Task: estimate the DFT (PBEsol) result for TaTiB<sub>4</sub> [P6/mmm, #191] (remark: doubtful: two programs disagree under PBEsol).
Answer: phonon contribution to the c-axis resistivity at 300 K 5.155 μΩ·cm